Calculated properties

## reaction Rh(Me-amd)(CO)2* → Rh(CO)2* + Me-amd* on Rh(111) precovered with 5.7 NH per nm², 1.57 nm² cell, Me-amd: N,N'-dimethylacetamidinate
optB88-vdW//rev-vdW-DF2 results
remark: the same calculation in rev-vdW-DF2 missed its lab check on clean surfaces' barriers; the barrier may be too high, as the path starts above the reactants' lowest state
activation barrier from the adsorbed reactant: 0.46 eV
energy of the transition state relative to the gas-phase reactant: -1.94 eV

## dissociation of adsorbed HCHO into adsorbed HCO and H on C6H6-precovered Mo(110) (1.7 C6H6 per nm²), lateral cell area: 1.75 nm²
r²SCAN+rVV10//rev-vdW-DF2 results
remark: the same calculation in rev-vdW-DF2 missed its lab check on clean surfaces' barriers
activation barrier from the adsorbed reactant: 0.41 eV
reverse activation barrier from the separately adsorbed products: 0.94 eV

## bond scission in Ta(CH3OH)(CH3O)(NH2)* to give Ta(CH3O)(NH2)* and CH3OH* on the N-terminated ε-TaN(10-11) slab
rev-vdW-DF2 results
remark: this method missed its lab check
activation barrier from the adsorbed reactant: 0.61 eV

## *NHN → *NH + *N over Ir(100)
r²SCAN+rVV10//rev-vdW-DF2 results
remark: the same calculation in rev-vdW-DF2 missed its lab check
activation barrier from the adsorbed reactant: 0.56 eV